Simulation summary

[HSE06 hybrid DFT] Ti2Pt2InBi(110) slab (I-42d), slab thickness = 4.4 Å: conduction band minimum below the vacuum level = 3.9 eV
[HSE12] Ag3SF2 (C2/m), Se substituting for S, 1 in 5: D(E) averaged from about 0.4 eV below to about 0.4 eV above E_F = 0.137 states/eV per atom
[r2SCAN+rVV10] Cu3In2(0001) slab (P-3m1), slab thickness = 5.4 Å (remark: doubtful): electron work function = 4.4 eV
[r2SCAN+SOC] Zr3NbN3 (Cmcm) (remark: doubtful: it includes the strain energy of another functional's geometry): enthalpy of formation = -1.6 eV/atom
[DFT (PBEsol)] Ti2Ge(101) slab (P4/nmm), slab thickness = 9.7 Å: electron work function = 3.2 eV
[DFT-LDA] Sn4Ge4Se5Te3 (Pm), sheet, number of layers: 2 (remark: doubtful): conduction band minimum below the vacuum level = 4.0 eV
[BEEF-vdW] Cs2ThBr6 (Fm-3m): enthalpy of formation = -2.1 eV/atom
[r2SCAN meta-GGA] Ga3RuTb (Pm-3m), neutral Tb on the Ru site, 30-atom simulation cell: D(E) averaged from about 0.4 eV below to about 0.4 eV above E_F = 0.518 states/eV per atom, spin polarisation of the electronic states near the Fermi level = -27.86 %, net spin magnetization integrated over the cell = 42.85 Bohr magnetons, maximum local spin moment = 6.108 Bohr magnetons
[DFT (PBEsol)] BaAuSn, (100) film, about 10 Å thick (on the ordered crystal's own axes), with Pb for the outermost Sn: electron work function = 3.2 eV
[PET-MAD-S 1.6 (machine-learned potential)] In3Al2N4As (R3m): bulk modulus K = 126 GPa
[HSE06 hybrid DFT] Y2ScIn2(100) slab (P4/mbm), slab thickness = 15.6 Å: electron work function = 3.4 eV
[DFT-LDA] Sc6Rh5Ge(001) slab (Immm), slab thickness = 20.5 Å: electron work function = 3.5 eV
[DFT (PBEsol)] CoPtNi2Si5 (P3m1) (remark: without LO-TO splitting): ω_max(Γ) = 411 cm-1
[HSE06 hybrid DFT] Zr3Pt3AlGa2 (Amm2): theoretical band gap E_g = 0.0 eV
[r2SCAN meta-GGA] mitrofanovite Pt3Te4, silver on the platinum site (AgPt) (next to 3 Pt and 3 Te), 1 out of 12: D(E) averaged from about 0.4 eV below to about 0.4 eV above E_F = 0.318 states/eV per atom
[r2SCAN meta-GGA] Ca2Nb2SnGe (Cmcm): enthalpy of formation = -0.4 eV/atom
[MACE-MPA-0 (machine-learned potential)] Mn6CN2 (P-31m): enthalpy of formation = -0.3 eV/atom
[DFT (PBEsol)] TaOI2, neutral I vacancy (site 1 of 2) in a sheet, 32-atom cell, from the pure elements: formation energy = 2.7 eV
[vdW-DF-cx] Li2ScMnS4 (P2/m), Ti substituting for Sc, 1 in 4 (remark: doubtful: it includes the strain energy of another functional's geometry): energy of substitution = 1.3 eV
[DFT (PBEsol)] Y3InN2 (P63/mmc), lutetium on the yttrium site (LuY) (3-fold site), 1 out of 18: D(E) averaged from about 0.4 eV below to about 0.4 eV above E_F = 0.417 states/eV per atom
[AM05] CaZnIn2N2 (Imma) (remark: doubtful): D(E) averaged from about 0.4 eV below to about 0.4 eV above E_F = 0.131 states/eV per atom
[sX-LDA] Bi2O2S (C2/c): theoretical maximum gap around the Fermi energy = 1.774 eV, theoretical energy of the lowest unoccupied state relative to the highest occupied state = 1.774 eV
[PBEsol+DMFT] K2TaRuO6 (Fm-3m), molybdenum on the tantalum site (MoTa), 1 out of 4 (remark: not the ground state): largest persistent d-electron local moment in the paramagnet = 2.140 Bohr magnetons, largest instantaneous d-shell magnetic moment = 2.508 Bohr magnetons
[r2SCAN meta-GGA] Y6Ni6AlGa2 (Immm): mean interatomic distance between aluminum and its 4 nearest neighbouring atoms = 2.511 angstrom
[PET-OMAD-S (machine-learned potential)] LaCuO3 (R-3c), Pb substituting for Cu, 1 in 8: energy of substitution = -0.8 eV
[PBEsol+DMFT] K2H2MnOF5 (P21/m) (remark: not the ground state): largest persistent d-electron local moment in the paramagnet = 3.918 Bohr magnetons, largest instantaneous d-shell magnetic moment = 3.967 Bohr magnetons
[r2SCAN+SOC] Sc2MoGa5(100) slab (I4mm), slab thickness = 15.3 Å: D(E) averaged from about 0.2 eV below to about 0.2 eV above E_F = 0.450 states/eV per atom
[r2SCAN meta-GGA] YPtPdIn(110) slab (F-43m), slab thickness = 11.8 Å: avg. NN distance r_NN = 2.836 angstrom, film thickness t from the outermost nuclear positions = 9.734 angstrom, min. internuclear distance = 2.764 angstrom
[r2SCAN meta-GGA] WCo2Ni(100) slab (I-4m2), slab thickness = 7.1 Å: total magnetic moment per atom = 0.6 μB/atom
[HSE06 hybrid DFT] SrPd2Bi2 (P-1), antimony on the bismuth site (SbBi) (5-fold site), 1 out of 12: D(E) averaged from about 0.4 eV below to about 0.4 eV above E_F = 0.380 states/eV per atom
[DFT-LDA] RbLiCl2(100) slab (Cmcm), slab thickness = 4.1 Å: conduction band minimum below the vacuum level = 2.1 eV
[r2SCAN meta-GGA] Pt6Ni5Zn(001) slab (Immm), slab thickness = 11.4 Å (remark: doubtful): electron work function = 5.2 eV